r2SCAN+rVV10 predicts that GdIn17GeSe8S9 (R3m, #160) has a mean atomic volume of 31.2 A^3/atom.

r2SCAN+U gives MgNiSb2O7 (P-1) a mean atomic volume of 11.2 A^3/atom.

r2SCAN gives TaV2C2 (R-3m, #166) a crystal density of 9.21 g/cm³, a signed distance to the hull of all other phases (positive above) of 66 meV/atom, a cohesion energy of 7.10 eV per atom and a total DOS at the Fermi energy of 0.49 per eV per atom.

r2SCAN gives MoGaGe (Fdd2) a crystal density of 8.76 g/cm³, a signed distance to the hull of all other phases (positive above) of 31 meV/atom, a cohesion energy of 4.25 eV per atom and a total DOS at the Fermi energy of 0.59 per eV per atom.

r2SCAN gives BaAuH (P4/nmm, #129) a ΔE_f of -0.63 eV per atom.

HSE06+D3 predicts that Li4Cd2Si2TeSe7 (Pm, #6) has a magnetic moment per atom of 0.00 Bohr magnetons per atom.

r2SCAN+rVV10 gives Ga3AsSe3 (0 0 1) (Cm, #8) a γ_surf of 0.64 J/m².

r2SCAN predicts that Ni2CuZn2Si (P4/mmm, #123) has a crystal density of 8.09 g/cm³, a signed distance to the hull of all other phases (positive above) of 29 meV/atom, a cohesion energy of 3.77 eV per atom and a total DOS at the Fermi energy of 0.33 per eV per atom.

r2SCAN predicts that Ta3IrGe2C (Fd-3m, #227) has a mean atomic volume of 14.3 A^3/atom.

r2SCAN+rVV10 gives CsCa4Hg2TlC16 (P-3m1) a calculated band-gap energy of 0.00 eV.

HSE06 predicts that Bi7SbSi6O24 (R3, #146) has a calculated band-gap energy of 5.20 eV.

r2SCAN gives BiMgNbO6 (P-421m) a crystal density of 6.43 g/cm³, a signed distance to the hull of all other phases (positive above) of 51 meV/atom and a cohesion energy of 5.19 eV per atom.